Computed values

According to DFT (r2SCAN), TiV2B4 (Immm, no. 71) has a stiffness coefficient c44 of 237 GPa, a stiffness coefficient c55 of 243 GPa and a stiffness coefficient c66 of 288 GPa.

According to DFT (r2SCAN), Nb5Si2Sb (I4/mcm, no. 140) has a stiffness coefficient c11 of 354 GPa, a stiffness coefficient c12 of 114 GPa, a stiffness coefficient c13 of 115 GPa, a stiffness coefficient c33 of 304 GPa, a stiffness coefficient c44 of 112 GPa and a stiffness coefficient c66 of 101 GPa.